DFT results

When monoclinic YLiO$_{2}$ is calculated with r2SCAN, the ε$_{s}$ is 12.